When interstitial Re in NbN (P-6m2) is calculated with optB86b-vdW on r2SCAN geometries (remark: not checked against measurements), the Re defect formation energy (reference: elemental bulk Re) is 12.14 eV. When an O atom (bonded to 2 In and 1 Ga; 3.06 Å from the defect) at an O vacancy (charge 0; the missing O was bonded to 1 In and 2 Ga; nearest metals In at 1.3 Å, Ga at 1.6 Å, In at 3.5 Å, Ga at 3.5 Å and Ga at 3.5 Å) in amorphous In-Ga oxide (In:Ga = 1:1) is calculated with r²SCAN (remark: such values missed their lab check; a learned potential made the glass; includes a lasting rearrangement of the glass), the ¹⁷O QCC (C_Q) is 6.09 MHz and the EFG asymmetry parameter η is 0.24.